Computed values

SrZnAsI in R-3m by optB88-vdW → lowest optical phonon at the zone centre (negative if imaginary) 34.93 cm⁻¹
Ca₂Sn in Fm3̄m, with the lattice vectors of Ca₂Ge by HSE06 → calculated smallest direct gap 1.034 eV; vs experimental value: unstrained Ca2Sn (Pnma): band gap = 0.9 eV (298 K, from conductivity slope or optical absorption edge, not stated which)
MgSbSe₂Br in C2/m by PET-OMat-S (machine-learned potential) → shear modulus (Hill average) 13.84 GPa, Young's modulus (Hill average) 34.04 GPa, Poisson's ratio (Hill average) 0.230, longitudinal speed of sound in a polycrystal 2.913 km/s, transverse speed of sound in a polycrystal 1.725 km/s, elastic Debye temperature 188.7 K
TiNb₂Ir₉ in P3̄m1 by MS1 (remark: doubtful: it includes the strain energy of another functional's geometry) → energy of mixing from TiIr3 and NbIr3 in the Pm-3m structure -12.57 meV/atom
NaAg₃HfS₄ in P4̄3m by r2SCAN → volume 25.3 Å³ per atom
AuAgZn2 in Fm-3m, on the lattice of ScAgZn2 by HSEsol+SOC → density of states within about 0.2 eV of the Fermi level 0.215 states/eV per atom, mean Fermi velocity 15.88 10⁵ m/s
ZnF2 in R-3m by HSE06+BSE → binding energy of the lowest direct exciton 1.533 eV, refractive index at 589 nm with excitons 1.577; vs experimental value: ZnF2 (rutile, P42/mnm): refractive index = 1.497 (single crystal)
ZrTaTiSi₆ in P2 by SCAN → volume 14.9 Å³ per atom
Cd₃MoN₄ in Pmn2₁ by PBEsol → calculated smallest direct gap 1.401 eV
CsK₂Cl₃ in P3̄m1, with the lattice vectors of CsK₂Br₃ by r²SCAN+D3(BJ) → calculated smallest direct gap 5.154 eV
CsOsF₆ in R3̄m by r²SCAN+D3(BJ) → largest spin moment on one atom 1.669 μB
SrAgGe₃ in I4mm by r²SCAN+rVV10 → formation energy -0.30 eV per atom
Au₂AlGaS₄ in I4̄, with the lattice vectors of Ag₂AlGaS₄ by r2SCAN → mean distance to the nearest neighbour 2.346 Å, mean distance from the Au site to its 4 nearest neighbours 2.540 Å
AgGaSeTe in Cc, pressure: 1.5 GPa by MACE-MPA-0 (machine-learned potential) → lowest optical phonon at the zone centre (negative if imaginary) 26.42 cm⁻¹
ordered HgSe₀.₅Te₀.₅ in R3m, under biaxial strain of +1.5% in the (112̄0) plane by PBEsol → energy relative to the unstrained cell 2.972 meV/atom, mean in-plane stress, positive in tension 1.032 GPa
ordered KCl₀.₂I₀.₈ in Immm by MACE-MPA-0 (machine-learned potential) → volume 43.3 Å³ per atom